| formula | system | functional | remark | +4/+3 trap level above the valence band edge of amorphous Si3N4 [eV] |
|---|---|---|---|---|
| Si_i point defect near the SiO2-on-Si3N4 interface | 6.6 Å into the amorphous Si3N4 from interface 2, bonded to 4 N at charge +4, bonded to 1 H + 2 N + 1 Si at charge -2 | HISS | one site in one model; a metastable level in HSE06; includes a wider rearrangement of the stack; its rebonding leaves an atom further out short of a bond; the defect moves or rebonds away from this site; not converged with the cell's size; the same calculation in HSE06 missed its lab check | 1.62 |